{"compound": "Li₄Zn₅Ga₂SiAs₈", "space_group": "P4̄2m", "method": "r²SCAN", "formation energy [eV/atom]": -0.5}
{"compound": "KS₉", "space_group": "P2₁", "method": "r²SCAN+rVV10", "formation energy [eV/atom]": -0.2}
{"compound": "Ta₉Ir₈Si₈", "space_group": "F4̄3m", "system": "no spin", "method": "r²SCAN", "formation energy [eV/atom]": -0.7}
{"compound": "VP₂O₇", "space_group": "P1̄", "method": "r²SCAN", "formation energy [eV/atom]": -2.4}
{"compound": "Cs₄Bi₂S", "space_group": "C2/m", "method": "r²SCAN+rVV10", "formation energy [eV/atom]": -0.8}
{"compound": "Hf₅TiC₆", "space_group": "P4/mmm", "method": "r²SCAN", "formation energy [eV/atom]": -1.0}
{"compound": "Nb₃AlC₂", "space_group": "P3̄m1", "method": "LDA", "formation energy [eV/atom]": -0.6}
{"compound": "RbNaLiTlF₆", "space_group": "C2/c", "method": "r²SCAN", "formation energy [eV/atom]": -2.6}